| Crystal | Case | Theory | Remark | Adsorption energy E_ads (negative = exothermic) [eV] |
|---|---|---|---|---|
| Cl2 adsorbed on α-cristobalite SiO2(101) with 4.9 × 10¹⁴ single silanols per cm² | intact molecule, surface coverage 0.61 nm^-2 | HSE06-D3//r2SCAN+rVV10 | the same calculation in r2SCAN+rVV10 missed its lab check | -0.34 |
| HfCp(NMe2)3 adsorbed on Si(111), with one CH3 on each top Si atom | coverage 0.87 per nm², intact | r2SCAN+rVV10 | not checked against measurements | -0.57 |